[HSE06] beta-Si3N4, C substitutional on Si next to an O substitutional on N (C(Si)–O(N)), charge 0, spin 1/2, on the N site with 3 Si at a mean 1.73 Å, about Cs symmetry, nucleus: N with 1 C at 1.46 Å and 2 Si at 1.76 to 1.78 Å, 1.46 Å from the atom with the most spin, mean of 2 alike: ¹⁴N isotropic hyperfine coupling constant = 5.28 MHz, axial part b of the ¹⁴N hyperfine interaction (A∥ = a_iso + 2b) = 2.65 MHz, site spin magnetisation (Voronoi-cell integration) = 0.054 electrons, PAW-sphere s spin population of the atom = 0.001 electrons, p contribution to the site's PAW-sphere spin magnetisation = 0.014 electrons